First-principles data

When K₂TlAlTe₄ (I4̄2m) is calculated with PBEsol, the ε_inf is 8.99, the lowest zone-center optical phonon frequency is 39 cm^-1, the maximum zone-center phonon frequency with LO-TO splitting is 307 cm^-1, the average transverse effective charge of thallium is 3.05 e and the maximum refractive index n over all polarization directions is 3.38.